Relaxed structures from a DFT study of interstitial Al at the Si core of the 90° Shockley partial in SiC (F-43m)

They can include metastable forms and reference structures, such as a clean host or a free molecule. Learned potentials proposed many of the starting structures, and made any amorphous part.

The defect in the dipole's cell (AlC288Si288, net moment 1 μB), relaxed in r2SCAN:
577
Lattice="15.0888 -15.1411 0.0158 16.9147 15.1411 -0.0209 0 0 12.3218" pbc="T T T"
C 12.051 -10.419 0.01
C 8.443 -7.889 0.021
C 13.821 -7.885 0.009
C 19.134 -7.867 0.006
Si 10.244 -7.257 0.016
Si 15.605 -7.254 0.008
Si 20.903 -7.253 0.009
C 10.28 -5.355 0.017
C 15.645 -5.365 0.008
C 20.926 -5.383 0.01
Si 22.698 -4.788 0.026
Si 6.593 -4.715 0.015
Si 12.095 -4.725 0.013
Si 17.431 -4.734 0.006
C 22.752 -2.904 0.026
C 27.842 -2.919 0.006
C 6.506 -2.83 0.01
C 12.212 -2.833 0.016
C 17.542 -2.846 0.003
Si 8.307 -2.185 0.017
Si 14.05 -2.2 0.01
C 14.341 -0.317 0.019
Si 16.126 0.323 0.004
C 16.297 2.212 0.004
C 27.264 2.154 0.002
C 11.103 2.365 0.013
Si 18.094 2.842 -0.002
Si 12.855 2.909 0.011
Si 7.587 2.96 0.009
C 18.161 4.734 0.003
C 23.55 4.678 0.029
C 12.881 4.772 0.011
Si 25.351 5.326 0.006
Si 9.347 5.396 0.007
Si 14.644 5.382 0.006
Si 19.955 5.352 0.006
C 9.341 7.246 0.008
C 14.642 7.258 0.008
C 19.967 7.25 0.002
Si 11.107 7.854 0.026
Si 16.405 7.888 0.001
Si 21.754 7.88 0.007
C 16.363 9.775 -0.005
C 21.724 9.781 -0.004
Si 12.827 10.354 0.007
Si 18.127 10.407 -0.01
Si 23.544 2.753 0.065
C 11.081 9.714 0.051
Si 24.521 -2.327 0.17
C 25.055 -0.503 0.604
C 26.587 -0.497 1.313
C 13.045 -12.938 1.54
Si 14.804 -12.295 1.54
C 14.733 -10.407 1.546
C 20.023 -10.357 1.531
Si 16.499 -9.769 1.545
C 16.488 -7.885 1.547
C 21.772 -7.873 1.55
Si 18.258 -7.248 1.548
C 18.291 -5.37 1.548
Si 9.371 -4.688 1.533
C 20.151 -2.872 1.543
C 3.811 -2.819 1.549
C 9.412 -2.771 1.495
Si 11.319 -2.16 1.52
Si 16.706 -2.206 1.544
C 22.175 -0.385 1.492
C 5.254 -0.257 1.534
C 11.673 -0.277 1.524
C 16.964 -0.321 1.53
Si 3.438 0.344 1.525
Si 13.488 0.336 1.534
Si 18.778 0.309 1.502
Si 30.165 0.31 1.497
Al 8.466 0.477 1.523
C 3.245 2.232 1.518
C 13.659 2.222 1.548
C 18.972 2.198 1.531
C 8.443 2.395 1.534
Si 15.441 2.848 1.544
Si 20.801 2.802 1.535
Si 4.964 2.918 1.506
Si 10.205 2.938 1.549
C 15.502 4.736 1.546
C 20.851 4.707 1.544
C 26.243 4.661 1.54
C 10.228 4.793 1.549
Si 6.688 5.418 1.526
Si 17.282 5.366 1.543
C 17.292 7.258 1.542
Si 13.751 7.872 1.55
Si 19.072 7.887 1.54
C 13.713 9.748 1.549
C 19.037 9.784 1.534
Si 15.461 10.393 1.535
Si 20.815 10.424 1.533
C 15.366 12.278 1.519
Si 17.103 12.928 1.513
C 16.88 14.82 1.492
Si 11.129 -9.811 1.554
C 11.132 -7.899 1.556
Si 12.929 -7.259 1.553
Si 23.545 -7.29 1.56
Si 7.544 -7.241 1.563
C 12.97 -5.36 1.555
C 23.541 -5.445 1.565
C 7.548 -5.309 1.553
Si 20.066 -4.755 1.552
Si 25.291 -4.839 1.628
Si 14.775 -4.733 1.551
C 14.89 -2.844 1.552
Si 21.925 -2.275 1.556
Si 26.962 -2.332 1.553
Si 5.591 -2.148 1.554
Si 26.265 2.724 1.551
Si 22.656 5.324 1.569
Si 11.997 5.381 1.551
C 11.992 7.243 1.562
C 22.667 7.247 1.55
C 25.262 -2.997 1.716
C 24.385 2.104 1.656
Si 23.921 0.229 1.869
C 2.584 -0.308 3.046
C 29.27 -0.34 2.998
Si 0.795 0.321 3.049
Si 21.346 0.266 3.022
Si 27.395 0.261 2.958
Si 7.559 2.995 3.041
C 15.701 -12.927 3.078
Si 17.447 -12.281 3.078
C 12.048 -10.426 3.091
C 17.388 -10.4 3.084
Si 13.829 -9.783 3.087
Si 19.141 -9.755 3.084
C 8.442 -7.891 3.1
C 13.822 -7.89 3.091
C 19.128 -7.887 3.089
Si 15.605 -7.256 3.089
Si 20.892 -7.272 3.094
Si 10.239 -7.243 3.094
C 15.646 -5.368 3.09
C 20.903 -5.418 3.094
C 10.261 -5.322 3.09
Si 22.668 -4.848 3.099
Si 12.081 -4.71 3.089
Si 17.431 -4.735 3.089
Si 6.651 -4.643 3.094
C 22.676 -3.023 3.093
C 17.539 -2.851 3.085
C 27.844 -2.907 3.1
C 12.164 -2.805 3.087
C 6.644 -2.664 3.087
Si 2.851 -2.2 3.074
Si 14.029 -2.196 3.086
Si 19.329 -2.226 3.082
Si 8.625 -2.142 3.075
C 9.206 -0.36 3.051
C 14.298 -0.312 3.082
C 19.556 -0.338 3.061
Si 10.896 0.348 3.092
Si 16.115 0.322 3.072
Si 5.953 0.524 3.096
C 11.026 2.234 3.08
C 16.296 2.21 3.08
C 21.664 2.154 3.098
C 27.239 2.159 3.062
C 5.802 2.378 3.057
Si 18.097 2.839 3.075
Si 29.026 2.816 3.057
Si 12.803 2.854 3.084
C 12.852 4.733 3.09
C 18.165 4.734 3.08
C 23.548 4.678 3.129
C 7.569 4.832 3.074
Si 25.351 5.323 3.088
Si 9.344 5.403 3.083
Si 14.626 5.361 3.086
Si 19.961 5.355 3.083
C 14.63 7.242 3.088
C 9.339 7.252 3.091
C 19.978 7.262 3.08
Si 11.109 7.846 3.107
Si 16.398 7.879 3.082
Si 21.771 7.9 3.085
C 11.09 9.697 3.132
C 16.356 9.767 3.076
C 21.76 9.827 3.074
Si 12.825 10.355 3.095
Si 18.119 10.402 3.071
C 18.014 12.291 3.057
Si 14.459 12.913 3.05
Si 23.534 2.754 3.186
Si 24.356 -2.351 3.269
C 23.848 -0.519 3.731
Si 8.068 0.506 4.121
C 22.311 -0.506 4.406
C 26.732 -0.385 4.544
C 13.029 -12.942 4.617
Si 14.795 -12.301 4.619
C 14.729 -10.411 4.627
C 20.021 -10.36 4.638
Si 11.147 -9.784 4.634
Si 16.496 -9.772 4.626
C 11.139 -7.876 4.635
C 16.486 -7.888 4.629
C 21.775 -7.882 4.642
Si 18.255 -7.254 4.629
Si 23.546 -7.289 4.648
Si 7.543 -7.238 4.64
Si 12.932 -7.248 4.63
C 12.968 -5.35 4.629
C 18.287 -5.378 4.63
C 7.547 -5.306 4.638
Si 20.06 -4.769 4.631
Si 9.37 -4.688 4.645
Si 14.774 -4.729 4.628
C 20.138 -2.897 4.625
C 3.799 -2.83 4.612
C 14.884 -2.84 4.625
Si 21.907 -2.332 4.615
Si 26.956 -2.277 4.631
Si 16.699 -2.205 4.622
Si 5.567 -2.143 4.602
C 5.125 -0.269 4.574
C 16.938 -0.319 4.617
Si 3.377 0.339 4.592
Si 13.492 0.333 4.632
Si 18.747 0.314 4.602
Si 30.136 0.305 4.559
C 3.234 2.232 4.606
C 13.654 2.22 4.625
C 18.956 2.203 4.619
C 8.418 2.303 4.564
Si 15.439 2.848 4.62
Si 20.78 2.817 4.622
Si 26.336 2.804 4.636
Si 4.954 2.918 4.607
Si 10.191 2.897 4.602
C 15.5 4.734 4.625
C 20.843 4.718 4.628
C 26.278 4.708 4.623
C 10.213 4.759 4.618
Si 22.649 5.337 4.649
Si 6.69 5.404 4.62
Si 11.987 5.366 4.63
Si 17.281 5.363 4.621
C 11.985 7.229 4.643
C 17.291 7.254 4.621
C 22.664 7.255 4.631
Si 13.747 7.862 4.629
Si 19.071 7.883 4.62
C 13.712 9.736 4.628
C 19.034 9.778 4.611
Si 15.458 10.391 4.614
Si 20.811 10.419 4.61
C 15.361 12.28 4.598
Si 17.097 12.927 4.592
C 16.863 14.82 4.561
C 23.543 -5.435 4.652
Si 25.299 -4.832 4.687
C 25.276 -2.981 4.741
C 9.416 -2.777 4.66
Si 11.318 -2.164 4.653
C 11.681 -0.285 4.651
C 24.557 2.138 4.741
Si 24.987 0.255 4.953
C 7.66 -0.364 5.664
Si 21.518 0.257 6.048
Si 8.296 -2.168 6.085
C 2.573 -0.314 6.136
C 19.643 -0.34 6.1
C 29.353 -0.344 6.119
Si 0.78 0.318 6.135
Si 27.561 0.259 6.079
Si 5.965 0.353 6.082
C 5.848 2.248 6.135
C 21.695 2.156 6.138
Si 7.559 2.906 6.119
C 18.019 12.292 6.137
Si 14.464 12.902 6.139
C 15.695 -12.929 6.159
Si 17.44 -12.282 6.159
C 12.051 -10.418 6.173
C 17.387 -10.397 6.167
Si 13.831 -9.779 6.17
Si 19.138 -9.74 6.168
C 8.442 -7.883 6.181
C 13.821 -7.884 6.171
C 19.133 -7.871 6.172
Si 15.604 -7.253 6.17
Si 20.903 -7.26 6.179
Si 10.239 -7.243 6.179
C 15.644 -5.365 6.169
C 20.926 -5.388 6.178
C 10.27 -5.326 6.179
Si 22.698 -4.791 6.189
Si 6.593 -4.707 6.175
Si 12.091 -4.714 6.174
Si 17.43 -4.734 6.168
C 22.752 -2.907 6.188
C 27.841 -2.924 6.167
C 6.503 -2.814 6.165
C 12.196 -2.821 6.173
C 17.541 -2.847 6.162
Si 2.859 -2.202 6.154
Si 14.041 -2.199 6.168
Si 19.338 -2.222 6.155
C 14.311 -0.314 6.169
Si 16.111 0.323 6.157
Si 11.028 0.489 6.198
C 16.29 2.212 6.162
C 27.264 2.154 6.165
C 11.082 2.338 6.162
Si 18.091 2.842 6.157
Si 23.545 2.754 6.226
Si 29.037 2.827 6.151
Si 12.844 2.901 6.166
C 18.16 4.733 6.163
C 23.551 4.681 6.19
C 7.581 4.758 6.157
C 12.87 4.761 6.171
Si 25.351 5.329 6.167
Si 9.346 5.369 6.162
Si 14.637 5.375 6.166
Si 19.954 5.352 6.166
C 9.338 7.224 6.168
C 14.636 7.251 6.169
C 19.967 7.251 6.163
Si 11.103 7.842 6.185
Si 16.401 7.883 6.162
Si 21.755 7.882 6.167
C 11.078 9.705 6.211
C 16.359 9.77 6.155
C 21.725 9.785 6.155
Si 12.824 10.348 6.167
Si 18.122 10.403 6.15
Si 24.521 -2.328 6.332
Si 8.849 0.433 6.696
C 25.055 -0.505 6.765
C 26.587 -0.499 7.475
C 13.046 -12.939 7.703
Si 14.804 -12.296 7.703
C 14.733 -10.408 7.708
C 20.026 -10.372 7.697
Si 11.128 -9.807 7.715
Si 16.498 -9.77 7.708
C 11.13 -7.891 7.716
C 16.487 -7.885 7.709
C 21.778 -7.905 7.715
Si 12.928 -7.255 7.713
Si 23.545 -7.303 7.72
Si 7.546 -7.234 7.723
Si 18.256 -7.249 7.711
C 23.54 -5.456 7.725
C 12.967 -5.356 7.714
C 18.29 -5.37 7.709
C 7.549 -5.295 7.713
Si 20.064 -4.754 7.713
Si 14.773 -4.731 7.71
Si 9.361 -4.648 7.699
C 20.15 -2.872 7.704
C 3.809 -2.825 7.708
C 14.888 -2.841 7.708
C 9.391 -2.672 7.663
Si 21.924 -2.275 7.717
Si 26.962 -2.335 7.714
Si 5.587 -2.156 7.712
Si 16.705 -2.204 7.701
Si 11.328 -2.147 7.694
C 22.174 -0.385 7.651
C 5.211 -0.277 7.651
C 11.721 -0.279 7.733
C 16.967 -0.32 7.68
Si 3.41 0.334 7.66
Si 13.519 0.337 7.722
Si 18.779 0.31 7.657
Si 30.164 0.308 7.664
C 3.244 2.225 7.678
C 8.463 2.215 7.667
C 13.658 2.224 7.71
C 18.973 2.2 7.689
Si 26.265 2.725 7.712
Si 20.802 2.804 7.695
Si 4.962 2.907 7.669
Si 10.232 2.909 7.72
Si 15.442 2.85 7.705
C 15.502 4.737 7.706
C 20.852 4.709 7.704
C 26.243 4.664 7.7
C 10.217 4.76 7.712
Si 22.657 5.327 7.729
Si 6.698 5.377 7.696
Si 11.994 5.368 7.714
Si 17.283 5.367 7.703
C 11.985 7.231 7.723
C 17.292 7.257 7.702
C 22.669 7.252 7.711
Si 13.748 7.866 7.711
Si 19.072 7.886 7.701
C 13.71 9.743 7.711
C 19.036 9.782 7.694
Si 15.459 10.39 7.696
Si 20.814 10.421 7.694
C 15.365 12.276 7.681
Si 17.102 12.926 7.676
C 16.879 14.818 7.663
Si 25.289 -4.845 7.789
C 24.385 2.104 7.817
C 25.261 -3.002 7.876
Si 23.92 0.229 8.029
Si 8.069 0.411 8.663
Si 27.395 0.261 9.12
C 15.707 -12.928 9.241
Si 17.453 -12.285 9.242
C 12.048 -10.426 9.25
C 17.39 -10.404 9.246
Si 13.829 -9.783 9.248
Si 19.142 -9.76 9.247
C 19.129 -7.89 9.248
Si 15.604 -7.255 9.249
C 15.645 -5.367 9.249
Si 17.43 -4.733 9.248
C 17.538 -2.848 9.243
Si 2.86 -2.203 9.239
Si 14.041 -2.19 9.249
Si 19.328 -2.223 9.241
C 2.613 -0.308 9.218
C 14.351 -0.311 9.245
C 19.556 -0.336 9.219
C 29.271 -0.34 9.163
Si 0.809 0.321 9.216
Si 16.141 0.323 9.232
Si 21.346 0.267 9.181
Si 5.904 0.491 9.196
C 16.304 2.213 9.239
C 27.239 2.159 9.223
C 5.806 2.346 9.226
Si 18.101 2.841 9.235
Si 29.026 2.816 9.217
C 18.168 4.736 9.24
C 7.592 4.755 9.239
Si 25.352 5.325 9.248
Si 9.349 5.389 9.248
Si 14.631 5.365 9.248
Si 19.963 5.357 9.244
C 9.337 7.24 9.249
C 14.632 7.245 9.249
C 19.979 7.264 9.241
Si 16.4 7.881 9.242
Si 21.773 7.901 9.247
C 16.358 9.769 9.237
C 21.762 9.828 9.236
Si 18.122 10.403 9.232
C 18.02 12.294 9.218
Si 14.46 12.912 9.212
C 8.442 -7.887 9.26
C 13.821 -7.889 9.25
Si 20.893 -7.279 9.25
Si 10.236 -7.234 9.252
C 20.902 -5.422 9.251
C 10.257 -5.303 9.25
Si 22.667 -4.85 9.257
Si 12.083 -4.706 9.252
Si 6.653 -4.646 9.259
C 22.676 -3.025 9.252
C 27.844 -2.909 9.262
C 12.172 -2.807 9.251
C 6.645 -2.667 9.258
Si 8.624 -2.134 9.311
Si 10.971 0.356 9.304
C 11.039 2.245 9.264
C 21.664 2.155 9.258
Si 23.534 2.755 9.346
Si 7.575 2.896 9.275
Si 12.821 2.862 9.255
C 12.858 4.738 9.254
C 23.548 4.679 9.29
Si 11.107 7.841 9.268
C 11.088 9.693 9.292
Si 12.824 10.353 9.256
Si 24.355 -2.352 9.428
C 9.279 -0.335 9.682
C 23.847 -0.519 9.891
C 22.31 -0.506 10.566
C 26.73 -0.385 10.705
C 5.237 -0.271 10.745
Si 30.143 0.306 10.721
C 16.877 14.821 10.726
C 13.032 -12.942 10.777
Si 14.799 -12.301 10.78
C 14.73 -10.411 10.787
C 20.027 -10.364 10.795
Si 11.147 -9.785 10.791
Si 16.497 -9.773 10.786
C 11.139 -7.879 10.79
C 16.485 -7.888 10.788
C 21.778 -7.885 10.789
Si 18.254 -7.253 10.787
Si 23.547 -7.287 10.806
Si 7.543 -7.241 10.802
Si 12.933 -7.25 10.789
C 12.971 -5.353 10.788
C 18.286 -5.376 10.788
C 23.543 -5.434 10.81
C 7.549 -5.312 10.801
Si 20.059 -4.768 10.788
Si 25.299 -4.83 10.847
Si 9.373 -4.696 10.822
Si 14.775 -4.729 10.789
C 20.137 -2.895 10.784
C 3.811 -2.825 10.776
C 14.89 -2.841 10.787
Si 21.906 -2.331 10.774
Si 26.956 -2.276 10.791
Si 5.589 -2.157 10.778
Si 11.35 -2.158 10.824
Si 16.704 -2.202 10.784
C 11.804 -0.288 10.814
C 16.953 -0.317 10.782
Si 3.432 0.341 10.761
Si 13.553 0.332 10.799
Si 18.754 0.315 10.765
C 3.25 2.229 10.769
C 13.673 2.225 10.791
C 18.96 2.205 10.78
C 8.479 2.298 10.83
Si 20.782 2.817 10.783
Si 26.336 2.804 10.796
Si 4.969 2.912 10.786
Si 15.451 2.852 10.782
Si 10.228 2.951 10.799
C 15.508 4.739 10.786
C 20.844 4.718 10.789
C 26.278 4.707 10.783
C 10.229 4.794 10.785
Si 22.649 5.336 10.81
Si 6.696 5.398 10.778
Si 12.002 5.383 10.797
Si 17.286 5.366 10.782
C 11.992 7.242 10.805
C 17.294 7.258 10.781
C 22.664 7.254 10.792
Si 13.753 7.869 10.791
Si 19.074 7.886 10.78
C 13.716 9.742 10.789
C 19.038 9.782 10.772
Si 15.461 10.395 10.775
Si 20.816 10.421 10.773
C 15.365 12.284 10.758
Si 17.104 12.929 10.754
C 25.276 -2.98 10.901
C 9.423 -2.792 10.869
C 24.556 2.138 10.901
Si 24.986 0.256 11.113
Si 8.88 0.497 11.256
Si 21.519 0.257 12.211
Si 27.561 0.261 12.238
C 15.701 -12.928 12.319
Si 17.446 -12.282 12.321
C 17.389 -10.397 12.325
Si 13.831 -9.779 12.33
Si 19.14 -9.737 12.325
Si 2.871 -2.2 12.319
Si 19.34 -2.222 12.317
C 7.731 -0.377 12.317
C 2.619 -0.31 12.302
C 19.645 -0.341 12.265
C 29.354 -0.343 12.277
Si 0.803 0.321 12.296
Si 6.039 0.363 12.288
Si 10.99 0.513 12.287
C 21.695 2.155 12.3
C 5.875 2.263 12.304
Si 29.037 2.827 12.311
C 7.575 4.809 12.313
C 18.027 12.298 12.298
Si 14.466 12.905 12.299
